DFT results

| compound | space group | case | method | result | measured |
|---|---|---|---|---|---|
| double perovskite La₂FeIrO₆ | - | - | DFT-r2SCAN | D_calc 8.31 g/cm3; decomposition energy (negative if stable) 23 meV atom⁻¹; cohesive energy (E_coh) 6.19 eV/atom | - |
| rhombohedral Ag₃CoCl₈ | R3̄ | - | r2SCAN+U | D_calc 3.64 g/cm3; decomposition energy (negative if stable) 22 meV atom⁻¹ | - |
| spinel MnIn₂O₄ | - | - | r2SCAN+U | D_calc 6.25 g/cm3 | - |
| cubic Lu₄PdGa₁₂ | Im3̄m | - | DFT-r2SCAN | D_calc 9.02 g/cm3; decomposition energy (negative if stable) -20 meV atom⁻¹; cohesive energy (E_coh) 3.84 eV/atom; density of states at the Fermi level 0.16 per eV per atom | - |
| orthorhombic Na₂CO₃ | Pmmn | - | DFT-PBE | D_calc 2.25 g/cm3; decomposition energy (negative if stable) -242 meV atom⁻¹; cohesive energy (E_coh) 4.98 eV/atom | Na2CO3 (C2/m): cohesive energy = 2809.5 kJ/mol, or 4.8531 eV per atom (enthalpy of atomisation at 298.15 K); Na2CO3 (natrite, C2/m): density = 2.54 g/cm³ |
| tetragonal RbPt₂Ge₂ | I4/mmm | - | DFT-r2SCAN | D_calc 8.61 g/cm3; decomposition energy (negative if stable) 18 meV atom⁻¹; cohesive energy (E_coh) 4.44 eV/atom; density of states at the Fermi level 0.56 per eV per atom | - |
| A-site-ordered perovskite NaCu₃V₄O₁₂ | - | - | DFT-r2SCAN | D_calc 5.37 g/cm3; cohesive energy (E_coh) 5.31 eV/atom; density of states at the Fermi level 0.24 per eV per atom | - |
| CsTl4BrF4 | Cmmm | - | r2SCAN+rVV10 | D_calc 7.47 g/cm3; cohesive energy (E_coh) 3.41 eV/atom | - |
| CrO3 | Ama2 | - | DFT-r2SCAN | D_calc 2.82 g/cm3; decomposition energy (negative if stable) 38 meV atom⁻¹; cohesive energy (E_coh) 4.64 eV/atom | density = 2.81 g/cm³ (orthorhombic), cohesive energy = 1733.6 kJ/mol (standard enthalpy of atomisation at 298 K) |
| tetragonal Li₄IrGa₂ | I4/mcm | spin-paired calculation | DFT-r2SCAN | D_calc 4.53 g/cm3; cohesive energy (E_coh) 2.91 eV/atom; density of states at the Fermi level 0.45 per eV per atom | - |
| InTe-I | - | - | DFT-r2SCAN | D_calc 6.04 g/cm3 | density = 6.29 g/cm³ (298 K) |
| orthorhombic CoGe₂ | Cmce | - | DFT-r2SCAN | D_calc 8.00 g/cm3; decomposition energy (negative if stable) 60 meV atom⁻¹; cohesive energy (E_coh) 4.17 eV/atom; density of states at the Fermi level 0.33 per eV per atom | CoGe2 (face-centered orthorhombic): density = 7.5 g/cm³ |
| rhombohedral SbAsO₃ | R3 | - | r2SCAN+rVV10 | D_calc 4.42 g/cm3; cohesive energy (E_coh) 4.17 eV/atom | - |
| Sr(OCN)2 | Fdd2 | - | r2SCAN+rVV10 | D_calc 2.83 g/cm3; decomposition energy (negative if stable) 127 meV atom⁻¹; cohesive energy (E_coh) 5.95 eV/atom | - |
| monoclinic LiMgMnTe₃ | Cm | - | DFT-r2SCAN | D_calc 4.10 g/cm3; cohesive energy (E_coh) 2.95 eV/atom; density of states at the Fermi level 0.401 per eV per atom | - |
| TiCu2H | P4/nmm | - | DFT-r2SCAN | D_calc 6.94 g/cm3; decomposition energy (negative if stable) 61 meV atom⁻¹; cohesive energy (E_coh) 3.90 eV/atom; density of states at the Fermi level 0.44 per eV per atom | - |
| cubic Laves phase CeNi₂ | - | - | DFT-PBE | D_calc 9.18 g/cm3; decomposition energy (negative if stable) -6 meV atom⁻¹; cohesive energy (E_coh) 5.00 eV/atom; density of states at the Fermi level 1.69 per eV per atom | - |
| rhombohedral FeSnF₆ | R3̄ | - | DFT-r2SCAN | D_calc 4.37 g/cm3; decomposition energy (negative if stable) 6 meV atom⁻¹; cohesive energy (E_coh) 4.25 eV/atom | - |
| rhombohedral MgMn(BO₃)₂ | R3̄ | - | r2SCAN+U | D_calc 3.75 g/cm3 | - |
| monoclinic ZnSiTe₃ | C2/m | - | vdW-DF3-opt2 | D_calc 4.97 g/cm3; decomposition energy (negative if stable) 65 meV atom⁻¹ | - |
| monoclinic Na₂Cu(OH)₄ | P2₁/c | - | DFT-r2SCAN | D_calc 2.82 g/cm3; decomposition energy (negative if stable) 25 meV atom⁻¹; cohesive energy (E_coh) 3.64 eV/atom | - |
| tetragonal ThCo₁₁ | I4₁/amd | - | DFT-r2SCAN | D_calc 9.73 g/cm3; decomposition energy (negative if stable) -23 meV atom⁻¹; cohesive energy (E_coh) 4.90 eV/atom; density of states at the Fermi level 0.55 per eV per atom | - |
| BaLuCuTe3 | Cmcm | - | r2SCAN+rVV10 | D_calc 6.99 g/cm3; decomposition energy (negative if stable) -30 meV atom⁻¹; cohesive energy (E_coh) 4.50 eV/atom | - |
| Na2Mo3S13 | Cm | - | DFT-r2SCAN | D_calc 2.72 g/cm3; decomposition energy (negative if stable) 97 meV atom⁻¹; cohesive energy (E_coh) 3.82 eV/atom | - |
| orthorhombic SrNiGe₂ | Cmcm | - | DFT-r2SCAN | D_calc 6.13 g/cm3; decomposition energy (negative if stable) -8 meV atom⁻¹; cohesive energy (E_coh) 4.10 eV/atom; density of states at the Fermi level 0.51 per eV per atom | - |
| Ruddlesden–Popper Cs₂PbI₂Cl₂ | - | - | DFT-r2SCAN | D_calc 4.25 g/cm3; decomposition energy (negative if stable) -14 meV atom⁻¹; cohesive energy (E_coh) 2.99 eV/atom | - |
| orthorhombic Fe₂As | Pbcm | - | DFT-r2SCAN | D_calc 7.78 g/cm3; decomposition energy (negative if stable) 183 meV atom⁻¹; cohesive energy (E_coh) 3.96 eV/atom; density of states at the Fermi level 0.38 per eV per atom | - |
| Ac2NiCoO6 | Fm-3m | - | DFT-r2SCAN | D_calc 9.36 g/cm3; cohesive energy (E_coh) 5.87 eV/atom | - |
| ScTiWReC4 | P3m1 | - | DFT-r2SCAN | D_calc 10.16 g/cm3; cohesive energy (E_coh) 7.32 eV/atom; density of states at the Fermi level 0.15 per eV per atom | - |
| cubic PaB₁₂ | Fm3̄m | - | DFT-PBE | D_calc 5.68 g/cm3; decomposition energy (negative if stable) -60 meV atom⁻¹; cohesive energy (E_coh) 6.61 eV/atom; density of states at the Fermi level 0.30 per eV per atom | - |
| Sr2NiFeN2 | P42/mnm | - | DFT-r2SCAN | D_calc 5.12 g/cm3; decomposition energy (negative if stable) 54 meV atom⁻¹; cohesive energy (E_coh) 4.35 eV/atom; density of states at the Fermi level 0.23 per eV per atom | - |
| rhombohedral AgCl | R3m | - | DFT-r2SCAN | D_calc 5.12 g/cm3; decomposition energy (negative if stable) 35 meV atom⁻¹; cohesive energy (E_coh) 2.69 eV/atom | AgCl (Fm-3m): cohesive energy = 2.75 eV per atom; AgCl (chlorargyrite, Fm-3m): density = 5.55 g/cm³ |